First-principles data

amorphous Ga2O3, O atom (bonded to 3 Ga; 2.83 Å from the defect) at an O vacancy holding one H (charge -1; as H on metal; the missing O was bonded to 3 Ga; nearest metals Ga at 2.0 Å, Ga at 2.0 Å, Ga at 2.6 Å, Ga at 2.7 Å and Ga at 3.0 Å) / LAK on r2SCAN geometries (remark: such values missed their lab check; a learned potential made the glass; metals trap two of the electrons) / NQCC C_Q for ¹⁷O 4.84 MHz
Q³ α-cristobalite SiO2(101) surface (4.9 SiOH nm⁻²), band of the scissor of CH2 bonded to two C (mixed with the bend of CH bonded to two C and Ru; 2 modes per cell) at the reacting site after the step Ru(chd)(CO)3 → Ru(chd)(CO)2* + CO (chd = 1,3-cyclohexadiene), cell area 1.6 nm² / r2SCAN+rVV10 (remark: such values missed their lab check in r2SCAN+rVV10; the product may have lower forms) / intensity-weighted average harmonic wavenumber 1480 cm^-1 / harmonic vibrational frequency upon H-to-D isotopic substitution 1084 cm^-1
cubic BP (#216), (110) facet, bulk cleaved between layers separated by 1.60 Å, 19.2 Å slab with B and P in each terminating layer, 1×1 in-plane cell, outermost P after relaxation / r²SCAN / out-of-plane displacement Δz from the bulk site (positive outward) 0.14 Å / displacement parallel to the surface from the ideal bulk site 0.06 Å / q_Bader -0.31 e / shortest phosphorus-boron distance 1.919 Å
rutile SnO2 (P42/mnm), Re on Sn's site, charge +2, spin 1/2, about D2h symmetry, nucleus: Sn with 6 O at 2.04 to 2.17 Å, 3.76 Å from the atom with the most spin, mean of 4 alike / PBEsol on HSE06 geometries / Voronoi atomic spin population ρ 0.004 electrons
regular Si-O bond in the near-interface region of SiO2 on the (001) surface of Si0.75Ge0.25 strained to Si, 0.6 Å into the Si0.75Ge0.25 from interface 1, total charge 0, reaction: Si-O + HF → Si-F + H-O / HSE06 + transition-state theory with a kT/h prefactor (remark: one path at one site in one model; not checked against measurements) / decadic logarithm of the forward rate constant in 1/s, corrected for zero-point energy, at 125 °C 0.5 / decadic logarithm of the forward rate constant in 1/s, corrected for zero-point energy, at 400 °C 5.8 / base-10 logarithm of the reverse rate constant (s⁻¹) including zero-point energy at 125 °C 8.4 / base-10 logarithm of the reverse rate constant (s⁻¹) including zero-point energy at 400 °C 10.5
the reaction Rh(hfac)(CO)* → Rh(hfac)* + CO* on Rh(100), hfac: hexafluoroacetylacetonate / r2SCAN+rVV10//rev-vdW-DF2 (remark: this method puts whole depositions too far uphill; a bond is so stretched that an adsorbate may be little more than its pieces) / reaction energy with each species adsorbed separately 0.27 eV
P-4m2 phase of Si3Ge with tellurium substituted for 1.56% of its germanium atoms (1.9×10²⁰ dopants per cm³), ordered-alloy model without spin-orbit coupling, periodic arrangement of neutral dopant atoms, undoped bulk r2SCAN cell dimensions / r²SCAN (remark: not checked against measurements; its carriers are neither clearly free nor bound) / height of the conduction valley at 0.33 of the Γ-to-Z distance above the conduction band minimum in the pristine host 0.189 eV
reaction Al(CH3CH(CH2)CH3)3Br* + ZrBr3* → Al(CH3CH(CH2)CH3)2Br* + Zr(CH3CH(CH2)CH3)Br3* on Al-terminated D023-ZrAl3(110) / RPBE//rev-vdW-DF2 (remark: this method puts whole depositions too far uphill) / reaction energy with each species adsorbed separately -0.35 eV
amorphous In-Ga-Zn oxide (In:Ga:Zn = 1:3:2), Ga atom (bonded to 4 O at 1.84 to 1.88 Å), defect-free, quenched sample 6 / LAK on r2SCAN geometries (remark: such values missed their lab check; a learned potential made the glass) / ⁷¹Ga quadrupolar coupling constant C_Q -10.7 MHz
C (Fd-3m), Ge on C's site next to Mg on C's site, net spin 0 μB at charge 0 and 1 μB at charge -1 / r²SCAN (remark: it has rearranged away from the named sites; such energies were too low in their lab check) / E_abs for electron photoemission to the conduction band from q = -1 (vertical) 1.83 eV / Eem^vert (h⁺ capture, initial q = -1) 2.53 eV
pristine TiN (100) facet, surface Ti atom (bonded to 5 N, and to C of the adsorbate; 0.1 Å above the adsorbate-free surface's top heavy atom) beside intact adsorbed HCHO, adsorption density 0.86 nm⁻² / r2SCAN ΔSCF on r2SCAN+rVV10 geometries (remark: its lab check passed, but had no case like this; its calibration, in a metal, may not carry over) / Ti 2p3/2 BE (vs. EF, one-point calibration to experiment) 455.03 eV
Si(111) capped by a monolayer of F, one on each topmost Si, etch step (*Si)3Si• + PF5(g) → (*Si)3SiF + PF4(g) (the dangling bond taking F from PF5), 1.15 nm² surface cell / r2SCAN+rVV10 / silicon-fluorine distance in the transition-state geometry, for the bond that forms 2.04 Å / fluorine-phosphorus distance in the transition-state geometry, for the bond that breaks 1.79 Å / ν_imag of the transition state (lower bound) 228 cm^-1
aqueous oxidation of the Si-H bond of Si-H on the dimer of a nine-atom cage cut from Si(100) and capped with H (a cluster model of silicon) by peracetic acid with HF, 3 extra explicit water molecules, etchant 1 M with components pre-complexed, non-lowest alternative, multi-step oxidation / LC-ωPBE-D3(BJ)/SMD//B3LYP-D4 (remark: this method missed its lab check) / maximum Gibbs energy rise from the reactants or any minimum to a later transition state at 25 °C 152.1 kJ/mol
α-GaN, osmium-on-gallium substitution (Os_Ga), charge 0, spin 1/2, about Cs symmetry, nucleus: Ga with 4 N at 1.95 to 1.96 Å, 3.21 Å from the atom with the most spin / PBEsol on HSE06 geometries / ⁶⁹Ga quadrupolar coupling constant CQ 3.77 MHz / Voronoi atomic spin population ρ 0.008 electrons
Si0.5Ge0.5(100) 2×1 with a single Cl bonded to each dimer atom, etch step Cl2(g) → 2 Cl (together on the site's own Si), with the surface's Ge-Si (the named bond) and Si-Cl parted, and Ge-Cl formed (the first reaction of Cl2 near the Si-Ge back bond of (*Ge)(*Si)SiCl2; once the site has reacted with 1 Cl2), 1.22 nm² surface cell / r2SCAN+rVV10 (remark: not checked against measurements; includes the strain of a crowded layer; one random arrangement of the alloy) / energy of adsorption before the reaction step (negative if bound) -0.21 eV / energy of the product relative to the separated reactants -2.21 eV
clean GaAs(110), reaction GaCl3(g) → GaCl2* + Cl* (dissociative adsorption; GaCl2 goes to the As atom and Cl to the Ga atom) at two bonded surface atoms (bare Ga and bare As), 1.35 nm² cell / RPBE//r2SCAN+rVV10 (remark: not checked against measurements) / energy of adsorption before reaction, with negative values for bound states -0.97 eV / E(product) − E(separated reactants) -0.40 eV
gaseous ScCl2(NMe2), name: dichloro(dimethylamido)scandium / r2SCAN-D4//ωB97X-D3(BJ) (remark: not checked against measurements) / ionization energy without geometry relaxation 8.67 eV / adiabatic ionization potential 8.04 eV / vertical electron affinity 0.91 eV / EA_ad 1.14 eV / vertical detachment energy (VDE) of the anion 1.29 eV
H_i defect in amorphous In-Sn oxide, cation ratio In:Sn = 9:1, 153-atom cell, configuration 3 / r²SCAN (remark: a learned potential made the glass; not checked against measurements) / all-O-site mean energy relative to the global minimum found, q = +1 0.75 eV / energy scatter (1σ) over all O sites, charge +1 0.40 eV
a free-standing (-111) film of 6 cation layers cut from monoclinic (P21/c) Hf0.5Zr0.5O2, Hf and Zr in alternate planes, 2×1 cell, bare, doped with 2 Y for Hf and 1 O vacancy per 88 Å² cell, dopants in the outermost cation layer / r2SCAN+rVV10 (remark: not checked against measurements) / E_sol vs. Y2O3 (bixbyite, consumed) and HfO2 (monoclinic, released) -0.437 eV per Y / ΔE_vac(doped) − ΔE_vac(undoped) with ΔE_vac taken as dopant-side face minus far face -0.53 eV
hydroxylated monoclinic HfO2(-111) surface (2.3 terminal OH/nm², 2.3 bridging OH/nm²), C atom (in C3NiO3; bonded to O and Ni, and to Hf of the surface) of the adsorbed product of the step Ni(CO)4 → Ni(CO)3* + CO, adsorption density 0.76 nm⁻² / HSE06 ΔSCF on r2SCAN+rVV10 geometries (remark: its lab check passed, but had no case like this; the product may have lower forms; less sure, as electrons probably drifted into a level that the hole pulls down) / BE(C 1s) relative to E_vac of the surface prior to adsorption (single-line experimental calibration) 292.71 eV
amorphous Ga-Zn-O with Ga:Zn = 1:2, mean spectrum of 8 random O atoms, pristine structure from quench run 5, 1 eV line broadening, absolute energy scale set by the measured peak of ZnO / LAK with a full core hole on r2SCAN geometries (remark: not checked against measurements; a learned potential made the glass) / O K-edge peak absorption cross section (single peak) 1.10 Mb
SiH2Cl2* → SiHCl2* + H* on O-precovered, Si-terminated Mo3Si(110) (17.0 O/nm²), surface cell area 1.35 nm² / optB88-vdW//rev-vdW-DF2 (remark: the same calculation in rev-vdW-DF2 missed its lab check on clean surfaces' barriers; the layer has a lower arrangement that the search missed; the barrier may be too high, as the path starts above the reactants' lowest state; the surface itself rearranges; counts from the reactant's rearranged layer; the top may be too high, as its layer is in a higher form than the reactant's; the search may have missed a lower arrangement of the layer; may include a further rebuilding of the surface) / ETS relative to the gas-phase reactant 5.92 eV
alpha-Al2O3 (R-3c), interstitial Al, net spin 1 μB at charge +2 and 0 μB at charge +1 / HISS (remark: one charge is never the lowest (negative U)) / generalized coordinate change ΔQ, charge states +2/+1 1.89 amu^½ Å / ΔR_max between charge states +2 and +1 0.22 Å
NH2/NH-terminated β-Si3N4(0001) (6.0 and 6.0 nm⁻², respectively), reaction N-Ta(NMe2)4* + N2H4 → N-Ta(NMe2)3(NHNH2)* + HNMe2 (co-reactant's ligand exchange; following N-H* + Ta(NMe2)5 → N-Ta(NMe2)4* + HNMe2; the grafted Ta is bonded to one NH of the surface), 1.50 nm² supercell / r2SCAN+rVV10 / length of the new tantalum–nitrogen bond in the reaction product 2.04 Å
zinc-blende GaP, tellurium-zinc pair (Te_P–Zn_Ga), most favourable atomic arrangement for each defect charge / HSE06 (remark: not checked against measurements) / V_rel (q = 0) 14.4 Å3 / biaxial strain coefficient of the formation energy, (001) plane, tensile strain positive, charge state q = 0 -90 meV/% / rate of change of the formation energy with uniaxial-stress tensile strain along [110], q = 0, lowest value over orientations -47 meV/% / strain sensitivity of the defect formation energy under [110] uniaxial tensile stress, signed maximum over orientations (q = 0) -41 meV/%
TS1 structure for attack of H3PO4 on Si(OH)3-OSiH3 (a molecular model of SiO2) leading to Si–O cleavage in water, 1 further explicit water, etchant at 1 mol/L, associative path; at this point: Si-O forms / ωB97M-V/SMD//B3LYP-D4 / Si-O WBO (bond to leaving group) 0.64 / partial charge on the central Si from IAO population analysis 1.90 e / IAO charge on the leaving O -1.04 e / WBI(Si–O, forming) 0.27
Cl transfer to the surface (MoOCl4* → MoOCl3* + Cl*) on the Si-terminated (112) slab of tetragonal MoSi2 with a preadsorbed H layer of 7.3 atoms nm⁻², surface cell area 1.24 nm² / optB88-vdW//rev-vdW-DF2 (remark: the same calculation in rev-vdW-DF2 missed its lab check on clean surfaces' barriers; the layer rearranges into a higher form than its reference, and a lower one may exist; the saddle has no imaginary mode on a rigid slab; the surface itself rearranges) / activation barrier relative to the adsorbed reactant 0.29 eV
amorphous indium gallium zinc oxide with an atomic ratio of In:Ga:Zn = 1:3:6, Ga atom (bonded to 4 O; 2.39 Å from the defect) at an O vacancy holding two H (charge +2; as one H on metal and a hydroxyl; the missing O was bonded to 4 Zn; nearest metals Zn at 1.8 Å, Zn at 2.1 Å, Zn at 2.7 Å, Zn at 2.9 Å and Ga at 3.5 Å) / HSE06 on r2SCAN geometries (remark: such values missed their lab check; a learned potential made the glass) / ⁷¹Ga quadrupolar coupling constant C_Q 25.8 MHz
bare (001)-oriented monoclinic ZrO2 surface, ordered monolayer of the thiol C4H10S (R-SH → RS* + H*, R = butyl, H* on a surface anion), 1-molecule cell, 3.73 molecules/nm² / BEEF-vdW on rev-vdW-DF2 geometries (remark: not checked against measurements; the surface may rebuild to a lower form) / monolayer formation energy per molecule from the uncoated substrate and the vapor (negative values favorable) -0.96 eV
Rh2Si (Pnma), Co2Si-type structure, axes b < a < c, in tension along [010], other stresses relaxed / r²SCAN (remark: past the first instability in r2SCAN) / effective elastic modulus of the slowest sound wave at tensile strain ε = 12.5% 7.7 GPa / effective elastic modulus of the slowest sound wave at tensile strain ε = 15% -31.2 GPa / effective elastic modulus of the slowest sound wave at tensile strain ε = 17.5% -133.6 GPa
amorphous indium gallium zinc oxide with an atomic ratio of In:Ga:Zn = 3:2:1, Ga atom (bonded to 5 O; 3.81 Å from the defect) at an O vacancy holding two H (charge 0; as two H on metals; the missing O was bonded to 2 In and 1 Ga; nearest metals Ga at 2.0 Å, In at 2.0 Å, In at 2.2 Å, Ga at 3.2 Å and Ga at 3.4 Å) / HSE06 on r2SCAN geometries (remark: such values missed their lab check; a learned potential made the glass) / ⁷¹Ga quadrupolar coupling constant C_Q 18.4 MHz
transition state 3 of HF2⁻/NH4⁺ attack on the Si-Ge bond of the SiGe model cluster SiH(GeH3)2-GeH3 in water, 3 further explicit waters, etchant at 1 mol/L, its parts already together, associative path; at this point: H transfer / B3LYP-D4/C-PCM / length of the Si–Ge bond to the leaving group 4.057 Å / imaginary frequency magnitude 873 cm^-1